Computed values

3C-SiC (F-43m), Re on C's site, charge +1, 2 unpaired electrons, Re relaxed off the site, no free-carrier scattering, 1e20 defects/cm³
functional: PBEsol (partly with r2SCAN force constants) + T-matrix and Boltzmann transport
remark: the same calculation in r2SCAN missed its lab check on dopants that give free carriers; the defect's scattering is probably a little low; leaves out scattering by the defect's spin or reorientation; from a small supercell, whose images affect the defect strongly
thermal conductivity (lattice part, 200 K): 147 W m⁻¹ K⁻¹
thermal conductivity (lattice part, 400 K): 105 W m⁻¹ K⁻¹
thermal conductivity (lattice part, 600 K): 82.5 W m⁻¹ K⁻¹

the reaction WO2Cl2* → WOCl2* + O* on Si-terminated tetragonal WSi2(112) precovered with 18.5 W per nm², 1.24 nm² cell
functional: harmonic transition-state theory on optB88-vdW//rev-vdW-DF2
remark: the same calculation in rev-vdW-DF2 missed its lab check on clean surfaces' barriers; the surface itself rearranges; an adsorbed state may be short-lived; it may split as it lands; the barrier may be too high, as the path starts above the reactants' lowest state; the layer is metastable; only an estimate, as no saddle converged; may be too fast, as any rise to the separated fragments isn't counted; further bonds break past the saddle
log10 of the forward rate coefficient in s⁻¹ at 200 °C: 0.2
log10 of the forward rate coefficient in s⁻¹ at 300 °C: 2.5
log10 of the forward rate coefficient in s⁻¹ at 400 °C: 4.1

oxidation of the Ge–Si bond in Ge(SiH3)3-SiH3 (a cluster model of SiGe) by aqueous H2O2 in the presence of HF, 3 more explicit waters, c(etchant) = 1 mol/L, etchant preassembled, oxidation in multiple steps
functional: ωB97M-V/SMD//B3LYP-D4
remark: this method missed its lab check; ωB97M-V's barriers for Ge and SiGe are far above those from measured etch rates
gas-phase electronic contribution to the activation free energy at 25 °C: 103.4 kJ mol⁻¹
implicit solvation term in ΔG‡ (25 °C): -33.5 kJ mol⁻¹
zero-point vibrational energy (ZPVE) contribution to the Gibbs energy of activation at 25 °C: -3.7 kJ mol⁻¹
finite-temperature enthalpy correction to the Gibbs free energy barrier (without ZPVE) at 25 °C: 0.7 kJ mol⁻¹
entropic contribution (−TΔS‡) to the Gibbs free energy of activation at 25 °C: 51.6 kJ mol⁻¹

inward migration of atomic fluorine at the (111) surface of molybdenum, fluorine at 1.9 atoms per nm², moving from its lowest energy minimum at depths up to 2.15 Å to its lowest at depths of 2.15 to 4.3 Å
functional: rev-vdW-DF2 + harmonic transition-state theory
remark: not checked against measurements
decimal logarithm of the rate constant k in reciprocal seconds at 200 °C: 4.3
decimal logarithm of the rate constant k in reciprocal seconds at 300 °C: 5.7
decimal logarithm of the rate constant k in reciprocal seconds at 400 °C: 6.7